DFT results

Crystal; Symmetry; Case; Theory; Remark; Result
intermetallic AuAg2In; I4/mmm; -; PBEsol; without LO-TO splitting; maximum zone-center phonon frequency (no LO-TO splitting) 153 cm-1
HfSnO4; Pmmm; neutral Hf vacancy (site 2 of 2), 24-atom cell, from the pure elements; MACE-MPA-0+D3(BJ) (machine-learned potential); doubtful; formation energy E_f 16.6 eV
Mg3S2Se(010) surface; Cc; 18.3 Å thick layer; HSE06; -; ionization energy 6.9 eV
yttrium monocarbide; C2/m; neutral hydrogen interstitial defect (H_i), carbon-rich, 24 atoms/cell; PBEsol; -; formation energy E_f -1.1 eV
Fr2HgF6 (francium mercury fluoride); Fm-3m; neutral francium monovacancy (VFr), 36-site supercell; HSE06; doubtful: the average over energy may be far from the value at the Fermi level itself, and can even change the other way; DOS near EF (about ±0.4 eV) 0.625 states/eV per atom
In2GaPAs2; Pm; neutral P vacancy (next to 3 Ga and 1 In), 24-atom cell, from the pure elements; r2SCAN; -; formation energy E_f 2.8 eV
intermetallic Ti3MoIr2(100) surface; Cmmm; 8.7 Å thick layer; SG4; -; DOS near EF (about ±0.2 eV) 0.759 states/eV per atom
In4Ga3P3As4; Cm; substitutional tin on the indium site (SnIn) (next to 3 As and 1 P), sublattice concentration 1/12; LDA; doubtful: it includes the strain energy of another functional's geometry; substitution energy E_sub 0.6 eV